HSE06 on r²SCAN+rVV10 geometries run on (Sc, P) co-doped TiO2 in the α-PbO2 structure (1 Sc and 1 P on Ti sites per 8 f.u.), most stable configuration found, fully relaxed cell (remark: the same calculation in r2SCAN+rVV10 missed its lab check; the α-PbO2-type cell is partly reconstructed; these methods wrongly put other TiO2 phases below rutile; the α-PbO2-type cell's phonons weren't tested) finished: energy relative to the rutile phase = -56.1 meV per formula unit
r²SCAN+rVV10 run on anatase TiO2 with 1 Y for Ti and 1 Ta for Ti in 8 formula units, lowest arrangement found, stress-free (remark: this method missed its lab check; these methods wrongly put other TiO2 phases below rutile) finished: energy relative to the rutile phase = -10.4 meV per formula unit
r²SCAN+rVV10 run on baddeleyite-type TiO2 with 2 Zr for Ti in 8 formula units, single quasi-random supercell, zero stress (remark: not checked against measurements; these methods wrongly put other TiO2 phases below rutile; the baddeleyite-type cell's phonons weren't tested) finished: energy relative to the rutile phase = 6.8 meV per formula unit
HSE06 on r²SCAN+rVV10 geometries run on anatase-type TiO2 containing 1 oxygen vacancy and 1 Ti-site Pb for every 12 formula units, most stable configuration found, fully relaxed cell (remark: the same calculation in r2SCAN+rVV10 missed its lab check; the rutile cell is partly reconstructed; the rutile cell can't hold a distortion that may lower it; the anatase cell is partly reconstructed; these methods wrongly put other TiO2 phases below rutile) finished: energy relative to the rutile phase = -129.6 meV per formula unit
LDA run on B-doped α-PbO2-type TiO2 (2 B_Ti + 1 V_O per 8 f.u.), most stable configuration found, fully relaxed cell (remark: the same calculation in r2SCAN+rVV10 missed its lab check; the rutile cell is probably only metastable; the α-PbO2-type cell is probably only metastable; the α-PbO2-type cell is partly reconstructed; these methods wrongly put other TiO2 phases below rutile; the α-PbO2-type cell's phonons weren't tested) finished: energy relative to the rutile phase = -79.5 meV per formula unit
LDA run on anatase TiO2 with 2 Y for Ti and 1 Mo for Ti in 8 formula units, lowest arrangement found, stress-free (remark: the same calculation in r2SCAN+rVV10 missed its lab check; the anatase cell is partly reconstructed; these methods wrongly put other TiO2 phases below rutile) finished: energy relative to the rutile phase = -95.3 meV per formula unit
LDA run on α-PbO2-type TiO2 with 4 Al for Ti and 2 O vacancies in 16 formula units, most stable configuration found, fully relaxed cell (remark: the same calculation in r2SCAN+rVV10 missed its lab check; these methods wrongly put other TiO2 phases below rutile; the α-PbO2-type cell's phonons weren't tested) finished: energy relative to the rutile phase = 40.6 meV per formula unit
r²SCAN+rVV10 run on anatase TiO2 with 2 La for Ti and 1 O vacancy in 8 formula units, lowest arrangement found, stress-free (remark: this method missed its lab check; the rutile cell is probably only metastable; the rutile cell is partly reconstructed; the anatase cell is probably only metastable; the anatase cell is partly reconstructed; these methods wrongly put other TiO2 phases below rutile) finished: energy relative to the rutile phase = -125.0 meV per formula unit
HSE06 on r²SCAN+rVV10 geometries run on (Al, Sb) co-doped anatase TiO2 (2 Al_Ti + 2 Sb_Ti in 8 f.u.), most stable configuration found, fully relaxed cell (remark: the same calculation in r2SCAN+rVV10 missed its lab check; these methods wrongly put other TiO2 phases below rutile) finished: energy relative to the rutile phase = 61.6 meV per formula unit
LDA run on α-PbO2-type TiO2 supercell (8 formula units) containing 2 Sb_Ti and 2 N_O substitutional defects, most stable configuration found, fully relaxed cell (remark: the same calculation in r2SCAN+rVV10 missed its lab check; these methods wrongly put other TiO2 phases below rutile; the α-PbO2-type cell's phonons weren't tested) finished: energy relative to the rutile phase = -40.6 meV per formula unit
LDA run on anatase-type TiO2 containing 1 interstitial H and 1 Ti-site La for every 16 formula units, most stable configuration found, fully relaxed cell (remark: the same calculation in r2SCAN+rVV10 missed its lab check; the rutile cell is partly reconstructed; the rutile cell can't hold a distortion that may lower it; these methods wrongly put other TiO2 phases below rutile) finished: energy relative to the rutile phase = -26.5 meV per formula unit
LDA run on Zn-doped α-PbO2-type TiO2 (1 Zn_Ti + 1 V_O per 12 f.u.), most stable configuration found, fully relaxed cell (remark: the same calculation in r2SCAN+rVV10 missed its lab check; these methods wrongly put other TiO2 phases below rutile; the α-PbO2-type cell's phonons weren't tested) finished: energy relative to the rutile phase = -4.2 meV per formula unit
GGA-PBEsol run on anatase TiO2 with 4 Sn for Ti in 8 formula units, one quasi-random cell, stress-free (remark: the same calculation in r2SCAN+rVV10 missed its lab check; these methods wrongly put other TiO2 phases below rutile) finished: energy relative to the rutile phase = 66.4 meV per formula unit
r²SCAN+rVV10 run on α-PbO2-type TiO2 with 2 Pb for Ti and 2 O vacancies in 8 formula units, lowest arrangement found, stress-free (remark: this method missed its lab check; the rutile cell is probably only metastable; the rutile cell is partly reconstructed; the α-PbO2-type cell is probably only metastable; the α-PbO2-type cell is partly reconstructed; these methods wrongly put other TiO2 phases below rutile; the α-PbO2-type cell's phonons weren't tested) finished: energy relative to the rutile phase = -37.3 meV per formula unit
HSE06 on r²SCAN+rVV10 geometries run on anatase-type TiO2 containing 1 oxygen vacancy and 1 Ti-site Ca for every 16 formula units, most stable configuration found, fully relaxed cell (remark: the same calculation in r2SCAN+rVV10 missed its lab check; the rutile cell can't hold a distortion that may lower it; these methods wrongly put other TiO2 phases below rutile) finished: energy relative to the rutile phase = -118.4 meV per formula unit
HSE06 on r²SCAN+rVV10 geometries run on F-doped α-PbO2-type TiO2 (4 F_O + 1 V_Ti per 8 f.u.), most stable configuration found, fully relaxed cell (remark: the same calculation in r2SCAN+rVV10 missed its lab check; these methods wrongly put other TiO2 phases below rutile; the α-PbO2-type cell's phonons weren't tested) finished: energy relative to the rutile phase = 22.5 meV per formula unit
HSE06 on r²SCAN+rVV10 geometries run on Hf-substituted anatase TiO2 (4 Hf on Ti sites per 8 formula units), single quasi-random supercell, zero stress (remark: the same calculation in r2SCAN+rVV10 missed its lab check; these methods wrongly put other TiO2 phases below rutile) finished: energy relative to the rutile phase = -86.3 meV per formula unit
r²SCAN+rVV10 run on anatase-type TiO2 doped with 1 Ti-site Ca and 2 O-site F per 8 formula units, most stable configuration found, fully relaxed cell (remark: this method missed its lab check; these methods wrongly put other TiO2 phases below rutile) finished: energy relative to the rutile phase = -29.2 meV per formula unit
GGA-PBEsol run on anatase-type TiO2 containing 1 oxygen vacancy and 2 Ti-site Gd for every 16 formula units, most stable configuration found, fully relaxed cell (remark: the same calculation in r2SCAN+rVV10 missed its lab check; the rutile cell is partly reconstructed; the rutile cell can't hold a distortion that may lower it; the anatase cell is probably only metastable; these methods wrongly put other TiO2 phases below rutile) finished: energy relative to the rutile phase = -49.0 meV per formula unit
HSE06 on r²SCAN+rVV10 geometries run on anatase-type TiO2 containing 1 oxygen vacancy and 2 Ti-site Lu for every 8 formula units, most stable configuration found, fully relaxed cell (remark: the same calculation in r2SCAN+rVV10 missed its lab check; the anatase cell is probably only metastable; the anatase cell is partly reconstructed; these methods wrongly put other TiO2 phases below rutile) finished: energy relative to the rutile phase = -63.0 meV per formula unit
HSE06 on r²SCAN+rVV10 geometries run on (La, Sb) co-doped anatase TiO2 (1 La_Ti + 1 Sb_Ti in 8 f.u.), most stable configuration found, fully relaxed cell (remark: the same calculation in r2SCAN+rVV10 missed its lab check; the rutile cell is partly reconstructed; functionals give different forms of the rutile cell; these methods wrongly put other TiO2 phases below rutile) finished: energy relative to the rutile phase = -94.4 meV per formula unit
GGA-PBEsol run on brookite TiO2 with 2 Ga for Ti and 1 O vacancy in 8 formula units, lowest arrangement found, stress-free (remark: the same calculation in r2SCAN+rVV10 missed its lab check; these methods wrongly put other TiO2 phases below rutile; the brookite cell's phonons weren't tested) finished: energy relative to the rutile phase = -41.9 meV per formula unit
LDA run on (Sc, Ta) co-doped anatase TiO2 (1 Sc_Ti + 1 Ta_Ti in 8 f.u.), most stable configuration found, fully relaxed cell (remark: the same calculation in r2SCAN+rVV10 missed its lab check; these methods wrongly put other TiO2 phases below rutile) finished: energy relative to the rutile phase = -34.8 meV per formula unit
r²SCAN+rVV10 run on anatase-type TiO2 containing 2 interstitial H and 1 Ti-site Ca for every 16 formula units, most stable configuration found, fully relaxed cell (remark: this method missed its lab check; the rutile cell can't hold a distortion that may lower it; these methods wrongly put other TiO2 phases below rutile) finished: energy relative to the rutile phase = 4.1 meV per formula unit
HSE06 on r²SCAN+rVV10 geometries run on anatase TiO2 with 1 Al for Ti and 1 P for Ti in 8 formula units, lowest arrangement found, stress-free (remark: the same calculation in r2SCAN+rVV10 missed its lab check; these methods wrongly put other TiO2 phases below rutile) finished: energy relative to the rutile phase = -82.3 meV per formula unit
LDA run on anatase TiO2 with 1 Lu for Ti and 1 Ta for Ti in 8 formula units, lowest arrangement found, stress-free (remark: the same calculation in r2SCAN+rVV10 missed its lab check; these methods wrongly put other TiO2 phases below rutile) finished: energy relative to the rutile phase = -32.0 meV per formula unit
LDA run on anatase TiO2 with 2 Er for Ti and 1 O vacancy in 16 formula units, lowest arrangement found, stress-free (remark: the same calculation in r2SCAN+rVV10 missed its lab check; the rutile cell can't hold a distortion that may lower it; the anatase cell is probably only metastable; these methods wrongly put other TiO2 phases below rutile) finished: energy relative to the rutile phase = -20.7 meV per formula unit
LDA run on (Ba, Ta) co-doped anatase TiO2 (1 Ba_Ti + 2 Ta_Ti in 16 f.u.), most stable configuration found, fully relaxed cell (remark: the same calculation in r2SCAN+rVV10 missed its lab check; the rutile cell is partly reconstructed; the rutile cell can't hold a distortion that may lower it; these methods wrongly put other TiO2 phases below rutile) finished: energy relative to the rutile phase = -73.5 meV per formula unit
HSE06 on r²SCAN+rVV10 geometries run on Be-doped brookite TiO2 (1 Be on Ti sites and 1 oxygen vacancy per 16 f.u.), most stable configuration found, fully relaxed cell (remark: the same calculation in r2SCAN+rVV10 missed its lab check; the rutile cell is partly reconstructed; the rutile cell can't hold a distortion that may lower it; the brookite cell is partly reconstructed; these methods wrongly put other TiO2 phases below rutile; the brookite cell's phonons weren't tested) finished: energy relative to the rutile phase = -15.5 meV per formula unit
HSE06 on r²SCAN+rVV10 geometries run on anatase-type TiO2 doped with 2 Ti-site P and 2 O-site N per 8 formula units, most stable configuration found, fully relaxed cell (remark: the same calculation in r2SCAN+rVV10 missed its lab check; the rutile cell is partly reconstructed; these methods wrongly put other TiO2 phases below rutile) finished: energy relative to the rutile phase = -127.6 meV per formula unit
LDA run on anatase TiO2 with 1 Zn for Ti and 1 W for Ti in 8 formula units, lowest arrangement found, stress-free (remark: the same calculation in r2SCAN+rVV10 missed its lab check; these methods wrongly put other TiO2 phases below rutile) finished: energy relative to the rutile phase = -27.8 meV per formula unit
r²SCAN+rVV10 run on Te-substituted anatase TiO2 (3 Te on Ti sites per 8 formula units), single quasi-random supercell, zero stress (remark: this method missed its lab check; the anatase cell is partly reconstructed; these methods wrongly put other TiO2 phases below rutile) finished: energy relative to the rutile phase = -37.8 meV per formula unit